- As4P3Br3, two-dimensional crystal, +2.4% uniaxial strain along the shortest lattice vector, other dimensions fixed: HSE06@PBE (remark: doubtful) conduction band minimum below the vacuum level 4.4 eV
- BiSb3Se2Te4, two-dimensional crystal, uniaxially strained in-plane by +1.6%, normal to a shortest lattice vector: r²SCAN+rVV10 conduction band minimum below the vacuum level 4.4 eV
- MoSe2, sheet: PBEsol conduction band minimum below the vacuum level 3.8 eV
- InS, sheet, +1.5% uniaxial strain in its plane, at right angles to a shortest lattice vector: HSE06@PBE conduction band minimum below the vacuum level 4.2 eV
- PbBi2Te4, two-dimensional crystal: HSE06 conduction band minimum below the vacuum level 4.4 eV
- Ga6Se5S, sheet: PBE (remark: doubtful) conduction band minimum below the vacuum level 4.0 eV
- As2SeS2, sheet: HSE06 conduction band minimum below the vacuum level 3.4 eV
- BiSbSe3, two-dimensional crystal: LDA (remark: doubtful) conduction band minimum below the vacuum level 5.3 eV
- CdGeCl6, sheet: LDA conduction band minimum below the vacuum level 5.1 eV
- ZrPtS2Se2, two-dimensional crystal: r2SCAN (remark: doubtful) conduction band minimum below the vacuum level 5.2 eV
- GaTeCl, sheet: LDA conduction band minimum below the vacuum level 4.3 eV
- PbHgBr4, two-dimensional crystal: WC conduction band minimum below the vacuum level 4.5 eV
- ZrPtS4, two-dimensional crystal: PBEsol conduction band minimum below the vacuum level 5.2 eV
- Hf2SSe3, sheet, +1.5% biaxial strain in its plane: SCAN conduction band minimum below the vacuum level 5.0 eV
- GeSb2Te4, sheet: SCAN (remark: doubtful) conduction band minimum below the vacuum level 4.2 eV
- P, sheet, -0.8% biaxial strain in its plane: PBE conduction band minimum below the vacuum level 4.2 eV